DFT results

Q: What does r²SCAN give for an O atom (neighbours Ga at 1.95 Å (which has 3 O), Ga at 1.96 Å (5 O), In at 2.06 Å (4 O); 2.37 Å from the defect) at an O vacancy (charge 0; the missing O was bonded to 2 In, 1 Ga and 1 Zn; nearest metals Ga at 1.4 Å, In at 2.0 Å, Zn at 2.5 Å, In at 2.7 Å and Zn at 3.2 Å) in am-InGaZnO₄ (remark: such values missed their lab check; a learned potential made the glass)?
A: The quadrupole coupling C_Q of ¹⁷O is 5.03 MHz and the field-gradient asymmetry η is 0.36.

Task: estimate the PBEsol result for wurtzite AlN with Ca on 16.7% of the cation sites and Ti on 16.7% of the cation sites ((0001) film at -3% biaxial strain, one quasi-random Al32Ca8Ti8N48 cell) (remark: not checked against measurements).
Answer: lattice constant a 3.157 Å and lattice constant c 5.236 Å

Q: What does LDA give for a 0°-aligned MoSe₂/MoSe₂ bilayer with both layers on AbA sites (anion positions in capital letters, lowest atomic plane first) (remark: not checked against measurements)?
A: The energy relative to AbA BcB stacking is 74.53 meV per unit cell and the interlayer spacing between the facing atomic planes is 3.804 Å.

Task: estimate the transition-state theory on RPBE//r2SCAN+rVV10 result for the etch step (*Si)SiH2Cl + HF(g) → *SiH + SiH2ClF(g) (HF breaking the last Si-Si back bond) on (111) surface of silicon with one H atop every top-layer Si atom (surface area of 1.15 nm² per cell) (remark: r2SCAN+rVV10 missed its lab check on barriers).
Answer: log10 of the rate of crossing the barrier in s⁻¹ (from the gas at 1 Torr, per free site, 25 °C) -22.6, log10 of the rate of crossing the barrier in s⁻¹ (from the gas at 1 Torr, per free site, 250 °C) -11.8 and log10 of the rate of crossing the barrier in s⁻¹ (from the gas at 1 Torr, per free site, 600 °C) -5.9

Task: estimate the PBEsol ΔSCF on r2SCAN+rVV10 geometries result for a C atom (bonded to 3 H and S) of intact adsorbed MeSO3H on bare Mo(110) (coverage 0.89 per nm²) (remark: its lab check passed, but had no case like this; at best metastable, as a reacted form is lower; the hole is probably overscreened in this small cell; a charge-transfer final state, so the main line may lie higher).
Answer: core-level C 1s binding energy (from the Fermi level, calibrated to one measured line) 287.09 eV

Task: estimate the RPBE ΔSCF on r2SCAN+rVV10 geometries result for a surface Si atom (bonded to 4 Ni, and to Si of the adsorbate; 0.1 Å above the adsorbate-free surface's top heavy atom) beside reacted SiH(NMe2)3 (split into C6H18N3Si (on Si) and H (on Ni)) on bare NiSi(010), in the setting Pnma, whose b is the shortest axis (coverage 0.89 per nm²) (remark: its lab check passed, but had no case like this; the thin slab distorts; the surface is metastable, as it has a lower form; other products may be lower).
Answer: core-level Si 2p3/2 binding energy (from the Fermi level, calibrated to one measured line) 99.31 eV and core-level Si 2p3/2 binding-energy shift (relative to the substrate's own line) -0.37 eV

Task: estimate the TASK result for an O vacancy with 2 N in place of 2 O beside it near the interface of amorphous Al2O3 on amorphous InGa3Zn2O8 (0.3 Å into the amorphous InGa3Zn2O8 from interface 1) (remark: one site in one model; one charge is only metastable; the same calculation in HSE06 missed its lab check).
Answer: transition level above valence band of amorphous InGa3Zn2O8 (0/-1) 2.92 eV

Task: estimate the HSE06 result for an N atom (bonded to 3 Si at 1.73 to 1.74 Å; 2.7 Å into the amorphous SiO2 from the interface) in a stack of nitrided SiO2 on Si0.75Ge0.25(110) strained to Si (remark: one small model of the interface).
Answer: intrinsic-atomic-orbital (IAO) charge of N (ground state) -1.14 e